Compound & System & Functional & Remark & Result \\
\hline
Pt(111)/wz-AlN(0001)/Pt(111) heterostructure under short-circuit conditions & 8 cation planes thick, fcc Pt strained to fit the film, abrupt single-domain model, with 1/3 N added for each outermost cation at its top interface, polarized away from the top interface, at the interface that the polarization points away from & r2SCAN+rVV10 & not checked against measurements; an electrode reconstructed & interlayer spacing between the last cation layer of the film and the first electrode layer 2.96 angstrom; buckling of the first electrode layer 0.75 angstrom; areal charge density σ of the nearer electrode half from Bader analysis 2.49 e/nm²; mean Bader charge q$_{Bader}$ of the film's outermost N -1.52 e; largest outward offset of the film's N from its terminal cation layer 1.91 angstrom \\
ferroelectric Pca2_1 ZrO$_{2}$(001) film sandwiched between Ti-terminated TiN(111) electrodes under short-circuit conditions & 8 cation planes thick, rock-salt TiN strained to fit the film, abrupt single-domain model, polarization counted from cubic fluorite, with 1/2 O removed and 1/2 N added for each outermost cation at its top interface, polarized toward the top interface, at the interface that the polarization points toward & r2SCAN+rVV10 & not checked against measurements; the film reconstructed here & interlayer spacing between the last cation layer of the film and the first electrode layer 2.58 angstrom; buckling of the first electrode layer 0.18 angstrom; areal charge density σ of the nearer electrode half from Bader analysis 6.52 e/nm²; mean Bader charge q$_{Bader}$ of the film's outermost N -1.82 e; mean Bader charge q$_{Bader}$ of the film's outermost O -1.39 e; largest outward offset of the film's N from its terminal cation layer 1.27 angstrom \\
short-circuited V(111)/HfO$_{2}$(111)/V(111) capacitor with the film in the ferroelectric Pca2_1 phase & 6 cation planes thick, bcc V strained to fit the film, abrupt single-domain model, polarization counted from cubic fluorite, at the interface that the polarization points toward & r2SCAN+rVV10 & not checked against measurements; an electrode reconstructed & interlayer spacing between the last cation layer of the film and the first electrode layer 2.30 angstrom; buckling of the first electrode layer 0.36 angstrom; areal charge density σ of the nearer electrode half from Bader analysis 1.42 e/nm²; mean Bader charge q$_{Bader}$ of the film's outermost O -1.36 e; largest outward offset of the film's O from its terminal cation layer 1.03 angstrom \\
wurtzite AlN(0001) sandwiched between short-circuited Ru(0001) electrodes & 8 cation planes thick, hcp Ru strained to fit the film, abrupt single-domain model, with 1/3 H added for each outermost cation at its top interface, polarized toward the top interface, at the interface that the polarization points toward & r2SCAN+rVV10 & not checked against measurements & interlayer spacing between the last cation layer of the film and the first electrode layer 2.53 angstrom; buckling of the first electrode layer 0.03 angstrom; areal charge density σ of the nearer electrode half from Bader analysis -4.34 e/nm²; mean Bader charge q$_{Bader}$ of the film's outermost H -0.32 e; mean Bader charge q$_{Bader}$ of the film's outermost N -2.38 e; largest outward offset of the film's H from its terminal cation layer 1.57 angstrom \\
a shorted capacitor of wurtzite Ga0.67Sc0.33N (0001) between Ag(111) electrodes & 8 cation planes thick, ordered alloy with zigzag chains of the rarer cation, fcc Ag strained to fit the film, abrupt single-domain model, at the interface that the polarization points away from & r2SCAN+rVV10 & not checked against measurements & interlayer spacing between the last cation layer of the film and the first electrode layer 2.69 angstrom; buckling of the first electrode layer 0.13 angstrom; areal charge density σ of the nearer electrode half from Bader analysis 2.45 e/nm²; mean Bader charge q$_{Bader}$ of the film's outermost N -1.54 e; largest outward offset of the film's N from its terminal cation layer 0.67 angstrom \\
shorted FeCAP made of (001)-oriented Pca21 ZrO$_{2}$ and Mo(110) electrodes & 10 cation planes thick, bcc Mo strained to fit the film, abrupt single-domain model, polarization counted from cubic fluorite, at the interface that the polarization points away from & r2SCAN+rVV10 & not checked against measurements & interlayer spacing between the last cation layer of the film and the first electrode layer 2.79 angstrom; buckling of the first electrode layer 0.28 angstrom; areal charge density σ of the nearer electrode half from Bader analysis 3.08 e/nm²; mean Bader charge q$_{Bader}$ of the film's outermost O -1.25 e; largest outward offset of the film's O from its terminal cation layer 1.50 angstrom \\
a shorted capacitor of wurtzite Ga0.67Sc0.33N (0001) between Al-ended RhAl(001) electrodes & 8 cation planes thick, ordered alloy with zigzag chains of the rarer cation, CsCl-type RhAl strained to fit the film, abrupt single-domain model, at the interface that the polarization points away from & r2SCAN+rVV10 & not checked against measurements & interlayer spacing between the last cation layer of the film and the first electrode layer 2.54 angstrom; buckling of the first electrode layer 0.45 angstrom; areal charge density σ of the nearer electrode half from Bader analysis 6.95 e/nm²; mean Bader charge q$_{Bader}$ of the film's outermost N -1.88 e; largest outward offset of the film's N from its terminal cation layer 0.76 angstrom \\